r2SCAN gives CsHg (P-1, #2) a stiffness matrix element C24 of 0.7 GPa, a stiffness matrix element C25 of 0.0 GPa, a stiffness matrix element C26 of -0.4 GPa, a stiffness matrix element C34 of 0.4 GPa, a stiffness matrix element C35 of -0.5 GPa and a stiffness matrix element C36 of -0.2 GPa.
r2SCAN predicts that BaPt₅Si₃ (Cmcm, #63) has a D(EF) with spin-orbit interaction of 0.36 per eV per atom.
r2SCAN+U predicts that Fe₂Ge₃O₈ (C2/m, #12) has an electron m* (∥ b) of 0.33 mₑ, an electron effective mass along a direction 6° from [001] of 0.34 mₑ and a mn* at 6° to the bc-plane normal of 0.41 mₑ.
r2SCAN gives Ca7In3N2 (Cmmm) an average Bader volume of Ca of 15.3 Å^3, an average Bader volume of In of 48.7 Å^3 and an average Bader volume of N of 20.9 Å^3.